compound	system	method	remark	⟨ICOHP⟩ of F–H bonds, added F bound to 1 H [eV]	average F–H ICOBI of added F atoms coordinated to 1 H
HF/fluorinated α-Al2O3(0001), θ(HF) = 4.4 nm⁻², bridging F before adsorption 15.3 nm⁻²	A = 1.37 nm² per surface cell	r2SCAN+rVV10	a rebuilt layer, which a real surface needn't reach; from a provisional projection	-8.73	0.59